[r2SCAN+SOC] HgZn3STe3 [R3m]: atomic volume = 27.8 Å^3/atom
[GGA-PBEsol] Na3InI5Cl [P1]: K0 = 16 GPa